revTPSS predicts that neutral antisite selenium on the tellurium sublattice (Se(Te)) (site 1 of 2) in Ge4SeTe3 [Pm] (32-atom cell, from the pure elements) (remark: doubtful: it includes the strain energy of another functional's geometry) has a formation energy of -0.21 eV.